First-principles data

| Formula | Case | Theory | Remark | (0/-1) charge transition level above the VBM of β-Ga2O3 [eV] | (0/-2) charge transition level above the VBM of β-Ga2O3 [eV] |
|---|---|---|---|---|---|
| O vacancy with 2 N in place of 2 O beside it near the interface of amorphous Al2O3 on β-Ga2O3(-201) | within non-crystalline Al2O3, 1.1 Å from interface no. 1 | TASK | one site in one model; one charge is only metastable; the defect moves or rebonds away from this site; includes a wider rearrangement of the stack; the same calculation in HSE06 missed its lab check | 5.36 | 4.79 |